{"formula": "HfZrO4", "sg": "Pc, No. 7", "case": "substitutional Si on the Hf site, polar orthorhombic phase, alternating Hf/Zr (001) layers, charge state -1, S = 1/2, approximately C1 symmetry", "xc": "DD-PBE0 on HSE06 geometries", "spin population summed over all Hf atoms [electrons]": 0.02, "spin population summed over all O atoms [electrons]": 0.34, "spin population summed over all Si atoms [electrons]": 0.60, "spin population summed over all Zr atoms [electrons]": 0.04}